- orthorhombic vanadyl arsenate (Pnma, #62): DFT (r2SCAN) E_above_hull 0.0 meV/atom, cohesive energy (E_coh) 4.97 eV/atom, ρ 3.77 g/cm³
- pyrochlore Y2Ti2O7 (Fd-3m): DFT (r2SCAN) E_above_hull 9 meV/atom, cohesive energy (E_coh) 7.05 eV/atom, ρ 4.98 g/cm³; vs experiment: density 5030 kg/m³